DFT results

* trirutile-type magnesium tantalate, uniaxial strain ∥ [110]: +3%, transverse dimensions constant: r2SCAN+SOC CBM effective mass 1.72 mₑ
* Li2MgBeN2 [R3m]: r2SCAN CBM effective mass 0.38 mₑ
* Lu3CuO6 [P-1]: PBEsol CBM effective mass 1.77 mₑ
* Bi<sub>2</sub>Ge<sub>2</sub>O<sub>7</sub> [C2/m]: mTASK CBM effective mass 0.52 mₑ
* Ac<sub>2</sub>SH<sub>4</sub> [R-3m]: mBJ CBM effective mass 0.82 mₑ
* In<sub>2</sub>Al<sub>4</sub>As<sub>5</sub>Sb [P3m1], (0001) in-plane biaxial strain of +0.5%: HSE06 CBM effective mass 0.11 mₑ
* KBa2O6I [Fm-3m]: PBEsol CBM effective mass 0.51 mₑ
* zinc silicate-V, (100) in-plane biaxial strain of -1.2%: r2SCAN CBM effective mass 0.33 mₑ